- carbon [Fd-3m, #227], In replacing C at the coherent twin interface with (111) twin plane, q = 0, including its carrier, as in heavily doped material: r2SCAN local magnetic moment on In in the site adjacent to the fault plane 0.13 Bohr magnetons, local magnetic moment on In in the bulk-like region away from the fault 0.13 Bohr magnetons